Simulation summary

SrNiSi (space group C2/m) / DFT-HSE06 / calculated band gap: 0.00 eV
InThNS2 (space group #129) / DFT-HSE06 / calculated band gap: 1.19 eV
Ti5Ta (space group P-62m) / DFT-r2SCAN / calculated band gap: 0.00 eV
CsUTaO6 (space group Imma) / DFT-r2SCAN / calculated band gap: 2.03 eV